First-principles data

- single Cu adatom at a close-packed step on Cu(100) with 50% Si in the edge row, at every other site: transition-state theory on PBEsol with r2SCAN+rVV10's prefactor (remark: the same calculation in r2SCAN+rVV10 missed its lab check on barriers; the added element's arrangement is assumed) per-path rate constant for interlayer hopping down the step at 25 °C 29 s⁻¹, per-path rate constant for interlayer hopping down the step at 100 °C 5100 s⁻¹, per-path rate constant for interlayer hopping down the step at 250 °C 1.8e+06 s⁻¹, per-path rate constant for interlayer hopping down the step at 400 °C 4.7e+07 s⁻¹
- surface reaction C2H4_ads → CH2CH_ads + H_ads on single-crystal Ru(10-15): r2SCAN+rVV10//rev-vdW-DF2 (remark: the same calculation in rev-vdW-DF2 missed its lab check) intrinsic activation energy of the surface step, from the adsorbed reactant 0.53 eV, E_a,app (from the gas-phase reactant) -1.49 eV